First-principles data

When the third transition state in the aqueous cleavage of the Sc-O bond of Sc(OH)F(H2O)-OSc(OH)2(H2O) (a cluster model of Sc2O3) by HF2⁻ (3 further explicit waters, etchant at 1 mol/L, a path on which the metal first binds the new group; at this point: Sc-O breaks) is calculated with B3LYP-D4/C-PCM, the scandium–oxygen separation along the bond to the leaving group is 3.080 Å and the magnitude of the imaginary vibrational frequency is 93 cm-1.
We ran HSE06 ΔSCF on r²SCAN geometries on the Nb_Si defect in alpha-quartz SiO2 (P3_221, #154) (charge +1, atom: O with 1 Si at 1.65 Å and 1 Nb at 1.83 Å, 1.8 Å from the defect) (remark: such values missed their lab check) and found that its O 1s core-level binding energy shift from the defect-free crystal is 1.04 eV.
We ran HSE06 on r²SCAN geometries on an In atom (bonded to 6 O; to 5 O without the defect; 3.61 Å from the defect) at an O vacancy holding one H (charge +1; as H on metal; the missing O was bonded to 1 In, 2 Ga and 1 Zn; nearest metals Ga at 1.7 Å, In at 2.5 Å, Ga at 2.6 Å, Zn at 2.7 Å and Ga at 3.4 Å) in amorphous InGaZnO4 of low density (5.53 g/cm³) (remark: such values missed their lab check, which had only other elements; a learned potential made the glass) and found that its ¹¹⁵In NQCC (C_Q) is 187 MHz.
We ran r²SCAN+rVV10 on the etch step CHF3(g) → CHF2 (on 1 Pd) + F (on 3 Pd) (CHF3 breaking its C-F bond) on bare palladium (111) facet (1.05 nm² cell) (remark: not checked against measurements; r2SCAN+rVV10's magnetism here may be an artefact) and found that its reactant adsorption energy before reaction (negative means binding) is -0.32 eV and its reaction energy from the separated reactants to the product is 0.21 eV.
When a free-standing (001) film of 8 cation layers cut from polar orthorhombic (Pca21) HfO2 (polar axis c, in-plane lattice relaxed, with areas as cut, bare, faces named by its polarization as cut) is calculated with r²SCAN on r²SCAN+rVV10 geometries (remark: not checked against measurements; the film left that phase as it relaxed, and what it became depends on the search), the surface excess energy per unit area relative to the parent crystal, averaged over both sides is 1.342 J/m2, the E_rel (reference: bulk monoclinic P21/c) is 336.0 meV per cation and the electron potential energy in vacuum outside the positive polar surface minus that outside the negative one is 0.00 eV.
We ran DFT-r2SCAN on an O atom (bonded to 1 In and 2 Ga at 1.83 to 2.06 Å) in amorphous indium gallium zinc oxide with an atomic ratio of In:Ga:Zn = 2:2:1 (defect-free, quenched sample 4) (remark: such values missed their lab check; a learned potential made the glass) and found that its ¹⁷O NMR quadrupolar coupling parameter C_Q is 5.41 MHz and its EFG asymmetry parameter η is 0.43.
When the reaction Al(CH3)I2* → Al(CH3)I* + I* on Al-terminated Al3Ta(110) is calculated with RPBE//rev-vdW-DF2, the barrier height from the adsorbed reactant to the transition state is 0.25 eV and the Ea,app (from the gas-phase reactant) is -0.95 eV.
When AuCu3-type YIn3 (Pm-3m) ((111) top surface, current in that plane and perpendicular to [10-1], single crystal with fully diffuse surfaces) is calculated with r²SCAN + a Boltzmann size-effect model (remark: not checked against measurements; its bulk resistivity comes from a calculation that missed its lab check), the square-wire resistivity at 295 K and 5 nm linewidth is 35.9 uOhm cm, the square-wire resistivity at 295 K and 10 nm linewidth is 24.4 uOhm cm and the square-wire resistivity at 295 K and 20 nm linewidth is 18.6 uOhm cm.